Silver on a lattice site (Ag_Au) in Au (1 of 27 replaced) was studied in PBE+D3(BJ) (remark: doubtful), where its electronic density of states near the Fermi level (within about 0.4 eV) equals 0.343 states/eV per atom. Within PBEsol, Ge1 Ni2 Si1 (P21/m, no. 11) is found to have an electronic density of states near the Fermi level (within about 0.4 eV) of 0.315 states/eV per atom. Within SCAN, a nanosheet of Ga1 In1 Se2 (R3m, no. 160) (2-layer stack) is found to have a computed Eg (direct) of 1.349 eV. Within r2SCAN, β-Cr2N is found to have an electronic density of states near the Fermi level (within about 0.4 eV) of 1.021 states/eV per atom. Ge1 O6 Pb1 Si1 Sr1 (Pmmm, no. 47) was studied in PBEsol, where its average electron effective mass equals 0.22 mₑ. In experiments on bulk TiO2 (rutile, P42/mnm), the band gap is 3.03 eV (bulk). Within HSEsol, the (100) surface plane of rutile TiO2 (P42/mnm, no. 136) (film 11.5 angstroms in thickness) is found to have a computed band gap Eg of 3.6 eV. Within PET-OMAD-S (machine-learned potential), the (010) surface plane of Ge1 O4 Si1 (Pc, no. 7) (film 10.2 angstroms in thickness) is found to have a surface energy of 1.3 J/m2. Within GFN1-xTB (tight binding), Al7 As6 Ga2 P3 (Cm, no. 8) is found to have an incompressibility of 68 GPa.